Calculated properties

1. Sr₂GeS₄ (space group P2₁/m): DFT-HSE06 computed bandgap energy 3.44 eV
2. Cu₂SiO₃ (space group P2₁2₁2₁), (010) surface: DFT-r2SCAN surface energy γ 0.79 J/m2
3. HfRu₃B (space group Pm3̄m), (111) surface: DFT-r2SCAN electron work function 4.97 eV
4. Gd₂HfN₃ (space group P3̄m1): DFT-r2SCAN theoretical density 10.70 g/cm³, energy relative to the most stable decomposition products 12 meV atom⁻¹, E_coh per atom 6.65 eV atom⁻¹, DOS at E_F 0.18 per eV per atom